Calculated properties

cubic W3Pb [Pm-3n]
functional: PBEsol
remark: doubtful: two programs disagree under PBEsol
extinction coefficient at 589 nm: 3.003

orthorhombic Ag5Sn [Cmmm]
functional: r2SCAN
remark: doubtful: two programs disagree under PBEsol
extinction coefficient at 589 nm: 3.966
refractive index at 193 nm: 1.003

Cr8InGa [P4/n], 2 + 2 superlattice
functional: PBEsol
remark: doubtful: two programs disagree under PBEsol
extinction coefficient at 589 nm: 4.292

tetragonal TaWCo8Cu2 [P-4m2], (1+1) SL
functional: r2SCAN
remark: doubtful: two programs disagree under PBEsol
extinction coefficient at 589 nm: 3.870
extinction coefficient at 193 nm: 2.358

C15 NbCr2 [Fd-3m]
functional: PBEsol
remark: doubtful: two programs disagree under PBEsol
extinction coefficient at 589 nm: 4.822

tetragonal TaNbPd [P4/mbm], (1+1) SL
functional: PBEsol
remark: doubtful
extinction coefficient at 589 nm: 4.010

BaSrCd2Bi2H2 [P4mm], 1 + 1 superlattice
functional: r2SCAN
remark: doubtful
extinction coefficient at 589 nm: 1.254

orthorhombic BaAu2AlGa [Pmm2], (1+1) SL
functional: PBEsol
remark: doubtful
extinction coefficient at 589 nm: 4.163

orthorhombic ordered Ta3Al0.5Ga0.5 [Amm2], (1+1) SL
functional: PBEsol
remark: doubtful: two programs disagree under PBEsol
extinction coefficient at 589 nm: 3.122
extinction coefficient at 193 nm: 2.259

tetragonal TaNbGa [I4mm]
functional: r2SCAN
remark: doubtful: two programs disagree under PBEsol
extinction coefficient at 589 nm: 2.995

PtMg3 [Pm-3m]
functional: r2SCAN
remark: doubtful
extinction coefficient at 589 nm: 4.268

orthorhombic Ta3Al [Cmcm]
functional: PBEsol
remark: doubtful: two programs disagree under PBEsol
extinction coefficient at 589 nm: 3.186
extinction coefficient at 193 nm: 2.073